Simulation summary

Compound  Space group  Functional  Result
Ra2MgUO6  Fm-3m, no. 225  HSE  theoretical direct gap E_g^dir 3.86 eV
HfPtAl  P63/mmc  r²SCAN  largest local moment 0.21 Bohr magnetons; magnetization 0.08 T; modulus of the electron spin polarization P(E_F) 16 %; energy by which FM order is favored over the best competing order 4.1 meV per magnetic atom
AgPtAsS2  Cmc2_1, no. 36  r²SCAN+rVV10  ρ 7.67 g cm⁻³; energy relative to the most stable decomposition products -7 meV/atom; cohesive energy (E_coh) 4.07 eV per atom
CuPd4O5  Pm, no. 6  r²SCAN  atomic volume 12 Å³/atom
AgPdMoCl6  P2_12_12, no. 18  r²SCAN+U+rVV10  net spin moment 0.0 μB/atom
KTlTe2  I4/mcm, no. 140  HSEsol  ΔH_f -0.6 eV per atom
NbSiAs  P4/nmm, no. 129  r²SCAN+rVV10  ρ 6.74 g cm⁻³; energy relative to the most stable decomposition products -74 meV/atom; cohesive energy (E_coh) 5.56 eV per atom; electronic density of states at the Fermi level N(E_F) 0.18 per eV per atom
YbNbO4  C2/c  GGA-PBE  atomic volume 12 Å³/atom